Calculated properties

- PH2F3 (Cmcm), at 0.5 GPa: RS-DDH computed direct band gap 11.65 eV